DFT results

Calculations on Ni impurity in CoSi2 (#225) (element-rich limits at μi = μi(pure element) or where a vacancy formation energy reaches zero, other compounds neglected) with RPBE on r2SCAN geometries (remark: the same calculation in r2SCAN missed its lab check; this route is in doubt) yield an activation energy for Co-vacancy-mediated diffusion at equilibrium under Co-rich conditions, referenced to the most stable site of 5.09 eV, an equilibrium activation energy Q for diffusion via Si vacancies in the Co-rich limit, measured from its lowest-energy site of 3.69 eV, an equilibrium activation energy Q for diffusion via Co vacancies in the Si-rich limit, measured from its lowest-energy site of 3.22 eV and an activation energy for Si-vacancy-mediated diffusion at equilibrium under Si-rich conditions, referenced to the most stable site of 5.54 eV.